Computed values

We ran LDA on Y2Ru2Zn (space group Immm) and found that its volume is 19 Å³ per atom.
We ran MACE-MPA-0 (machine-learned potential) on Mg₂ZnC₃N₆ (space group C2/m) (under an applied pressure of 8 GPa) and found that its volume is 11 Å³ per atom.
When NbW₃O₈ (space group R3m) is calculated with r2SCAN+D3(BJ), the volume is 12 Å³ per atom.
When Pb₂ClF₅ (space group I4mm) is calculated with optPBE-vdW, the volume is 25 Å³ per atom.
When SrAuCuSi₂ (space group I4̄m2) (under uniaxial strain of +0.8% in the [001] direction) is calculated with PBEsol, the volume is 18 Å³ per atom.
We ran r2SCAN+D3(BJ)-ATM on YInGa2N4 (space group I-4) and found that its volume is 14 Å³ per atom.
When NbRuAl₂ (space group P4/mmm) is calculated with r2SCAN, the volume is 15 Å³ per atom.
We ran PBEsol+D3(BJ) on La₃N₂S (space group P3̄m1) and found that its volume is 19 Å³ per atom.
We ran MACE-MPA-0 (machine-learned potential) on MgSnTe2 (space group R-3m) and found that its volume is 30 Å³ per atom.
When HfNb₂Si₆ (space group C222) is calculated with HSE06, the volume is 15 Å³ per atom.
When MgZn₂Ge₃As₆ (space group C2) is calculated with PET-OMat-S (machine-learned potential), the volume is 24 Å³ per atom.
We ran r2SCAN on CuAl₂Se₄ (space group P4̄2m) and found that its volume is 23 Å³ per atom.